r2SCAN+rVV10 run on Cu2ZrSe3 (space group P21/m) finished: in-plane electron effective mass = 0.53 m_0, density of states effective mass for electrons = 1.6 m_0, N_C (300 K) = 4.9e+19 cm^-3, energy offset of the second conduction band from the first = 0.08 eV, hole effective mass = 0.93 m_0, in-plane hole effective mass = 0.63 m_0
r2SCAN+rVV10 run on Rb2PaNpTe4 (space group P2/m) finished: mean atomic volume = 38 Å³ per atom
r2SCAN+U run on manganese(III) sulphate (Mn2(SO4)3) (space group R-3) finished: separation of the two highest valence bands in the VBM spin channel = 0.00 eV
r2SCAN meta-GGA run on VIr3Ga2 (space group P4/mmm) finished: DOS at the Fermi level (SOC included) = 0.38 per eV per atom